CdMnTe2(10-10) [#164], d_slab = 7.3 Å; DFT-PBE (remark: not the ground state); surface energy per unit area: 0.23 J/m^2
WPt(001) [#51], d_slab = 19.9 Å; SevenNet-l3i5 (machine-learned potential); surface energy per unit area: 1.47 J/m^2
monoclinic AlNbO4(100), d_slab = 17.4 Å; SevenNet-0 (machine-learned potential); surface energy per unit area: 1.31 J/m^2
LiIr3(100) [#44], d_slab = 6.7 Å; DFT-PBEsol; surface energy per unit area: 2.90 J/m^2
MgAg3(100) [#139], d_slab = 4.1 Å; EAM (force field); surface energy per unit area: 0.78 J/m^2
β-Y2Si2O7 [C2/m], (110) surface, 16.1 Å film; DFT (LDA) (remark: doubtful: it includes the strain energy of another functional's geometry); surface energy per unit area: 1.24 J/m^2
VGeO4(100) [#65], d_slab = 6.3 Å; DFT-PBEsol; surface energy per unit area: 0.61 J/m^2
Cu2ZrWO6(11-20) [#148], d_slab = 5.2 Å; PET-OMAD-S (machine-learned potential); surface energy per unit area: 0.55 J/m^2
GaBP2 [P3m1], (11-20) surface, 3.5 Å film; DFT-PBEsol; surface energy per unit area: 0.55 J/m^2
ordered Mg0.5Zn0.5O(11-20) [#160], d_slab = 4.8 Å; DFT (LDA); surface energy per unit area: 1.45 J/m^2
MnCo(11-20) [#187], d_slab = 6.1 Å; WC (remark: doubtful: it includes the strain energy of another functional's geometry); surface energy per unit area: 4.10 J/m^2
HfMoSi(100) [#62], d_slab = 13.8 Å; PET-OMAD-S (machine-learned potential); surface energy per unit area: 3.01 J/m^2
B20 MnSi(001) [#198], d_slab = 8.9 Å; DFT (LDA); surface energy per unit area: 2.78 J/m^2
MgBi(11-20) [#187], d_slab = 9.1 Å; PBE+D3(BJ) (remark: doubtful: it includes the strain energy of another functional's geometry); surface energy per unit area: 0.49 J/m^2
SnS2(110) [#122], d_slab = 7.6 Å; RPBE+D3 (remark: doubtful: it includes the strain energy of another functional's geometry); surface energy per unit area: 0.68 J/m^2
ordered AlP0.5As0.5(11-20) [#160], d_slab = 4.0 Å; PET-OMAD-S (machine-learned potential); surface energy per unit area: 0.75 J/m^2
PdNi2(100) [#71], d_slab = 4.0 Å; PET-OMat-S (machine-learned potential); surface energy per unit area: 1.93 J/m^2
AcH2(111) [#225], d_slab = 16.9 Å; DFT-r2SCAN; surface energy per unit area: 0.63 J/m^2
TiW2 [Fmmm], (100) surface, 7.9 Å film; EAM (force field); surface energy per unit area: 2.46 J/m^2
B3 AlAs(110), d_slab = 4.1 Å; PET-MAD-S 1.6 (machine-learned potential); surface energy per unit area: 0.68 J/m^2
AlBAs2(11-20) [#160], d_slab = 3.7 Å; DFT-PBE; surface energy per unit area: 0.41 J/m^2
CsCl-type KI(110), d_slab = 9.2 Å; PET-MAD-S 1.6 (machine-learned potential); surface energy per unit area: 0.16 J/m^2; vs measured: KI (Fm-3m): surface energy = 0.139 J/m² ((001) face, extrapolated to 0 K, cleavage or contact angle)
NaI [Fm-3m], (110) surface, 11.3 Å film; DFT-PBE; surface energy per unit area: 0.19 J/m^2
TiTaSi4(010) [#11], d_slab = 7.2 Å; PET-MAD-S 1.6 (machine-learned potential); surface energy per unit area: 1.77 J/m^2